Calculated properties

A sheet of AlSe (aluminum selenide) (-2% equibiaxial in-plane strain) was studied in rev-vdW-DF2, where its calculated E$_{g}$ (direct) equals 2.768 eV.
Within MS2, Ga$_{3}$Se$_{2}$S (#156) (under biaxial strain of +1.5% in the (0001) plane) is found to have a calculated E$_{g}$ (direct) of 1.115 eV.
Rb$_{2}$PtC$_{6}$N$_{6}$ (#162) (fixed K$_{2}$PtC$_{6}$N$_{6}$ cell) was studied in GW (G0W0@HSE06), where its calculated E$_{g}$ (direct) equals 9.787 eV.
Within HSE06, BeCdHgTe$_{3}$ (beryllium cadmium mercury telluride) (#8) is found to have a calculated E$_{g}$ (direct) of 1.523 eV, a modulus of rigidity (Hill average) of 20.72 GPa, a Young's modulus E in the Hill approximation of 53.94 GPa, a Hill-averaged Poisson ratio of 0.302, a v$_{L}$ (polycrystal) of 3.372 km/s and a S-wave velocity of the polycrystalline material of 1.796 km/s.
GeCl3 (R-3) (at 2 GPa) was studied in PBEsol0, where its calculated E$_{g}$ (direct) equals 5.676 eV and its median of the energy distribution of optical transitions equals 10.89 eV.
Within B3PW91, rhombohedral KNbO3 (R3m) (+2% biaxial strain in the (10-10) plane) is found to have a calculated E$_{g}$ (direct) of 4.694 eV.
C$_{7}$H$_{6}$N$_{4}$Se (#2) was studied in PBE0, where its calculated E$_{g}$ (direct) equals 3.306 eV.
Within r2SCAN50, In$_{3}$VO$_{7}$ (indium vanadium oxide) (#160) is found to have a calculated E$_{g}$ (direct) of 7.708 eV.
AlSeF (P-1) (on the lattice of AlTeF) was studied in optPBE-vdW, where its calculated E$_{g}$ (direct) equals 2.507 eV.
scheelite CaWO$_{4}$ (under +4.5% shear between [110] and [001]) was studied in HSE06, where its calculated E$_{g}$ (direct) equals 5.583 eV and its median of the energy distribution of optical transitions equals 10.06 eV.
C$_{2}$HCl$_{5}$ (#62) (uniaxially strained by +2.4% along [001], zero transverse strain) was studied in r2SCAN+D3(BJ), where its calculated E$_{g}$ (direct) equals 4.900 eV.
intermetallic Cs$_{2}$AuBi (#63) (under biaxial strain of +1.5% in the (001) plane) was studied in DD-RSH-CAM, where its calculated E$_{g}$ (direct) equals 1.400 eV.
Ga$_{5}$N$_{2}$P$_{2}$As (#44) (under uniaxial strain of +1% in the [010] direction) was studied in evGW@r2SCAN, where its calculated E$_{g}$ (direct) equals 1.612 eV.
SiCl$_{3}$ (#148) was studied in r2SCAN, where its calculated E$_{g}$ (direct) equals 5.740 eV.
B2 BaO was studied in HISS+SOC, where its calculated E$_{g}$ (direct) equals 3.754 eV and its reciprocal of the direction-averaged inverse hole effective mass equals 0.860 m0. Experiment gives BaO (NaCl type, Fm-3m) a smallest direct gap of 3.98 eV (single crystal, 2 K, direct gap at X point).
Within PBEsol, SrBi$_{2}$O$_{6}$ (strontium bismuth oxide) (#162) is found to have a calculated E$_{g}$ (direct) of 1.546 eV.
MgCdZnHgTe$_{4}$ (#25) (under uniaxial strain of +1% in the [010] direction) was studied in HSE06, where its calculated E$_{g}$ (direct) equals 1.488 eV.
Within B1WC, InB$_{2}$N$_{3}$ (#176) (external pressure of 1 GPa) is found to have a calculated E$_{g}$ (direct) of 3.002 eV.
C$_{18}$H$_{8}$N$_{4}$O$_{2}$ (#12) (external pressure of 6 GPa) was studied in HSE06+D3, where its calculated E$_{g}$ (direct) equals 2.451 eV.
CdAs$_{2}$ (cadmium arsenide) (#98) (under biaxial strain of -1% in the (110) plane) was studied in r2SCAN+D3(BJ), where its calculated E$_{g}$ (direct) equals 1.231 eV.
C$_{4}$H$_{6}$N$_{2}$Te$_{2}$Ge (#59) (external pressure of 1 GPa) was studied in CAM-B3LYP+SOC, where its calculated E$_{g}$ (direct) equals 5.917 eV.
COSe (#160) was studied in LDA, where its calculated E$_{g}$ (direct) equals 3.703 eV.
TlPbGeO$_{3}$F (#187) (external pressure of 15 GPa) was studied in r2SCAN, where its calculated E$_{g}$ (direct) equals 2.767 eV.
Within evGW0@PBEsol, KAlTe$_{2}$ (potassium aluminum telluride) (#84) (under biaxial strain of +3% in the (001) plane) is found to have a calculated E$_{g}$ (direct) of 4.170 eV.